DFT results

crystal & space group & method & result \\
\hline
GaO2Rb & Pbca, no. 61 & r2SCAN & d_NN(Ga–O) 1.84 Å; d_NN(Rb–O) 2.81 Å \\
Ir2Ni4Sr3 & C2/m, no. 12 & r2SCAN & d_NN(Ni–Ir) 2.44 Å; Ni–Ni nearest-neighbor distance 2.44 Å; d_NN(Sr–Ni) 2.85 Å \\
Ga3IrRh2 & P4/mmm, no. 123 & r2SCAN & d_NN(Rh–Ga) 2.60 Å; d_NN(Ir–Ga) 2.62 Å \\
In4Pd5Sc & P4/mmm, no. 123 & r2SCAN & d_NN(Sc–Pd) 2.81 Å; d_NN(Pd–In) 2.83 Å \\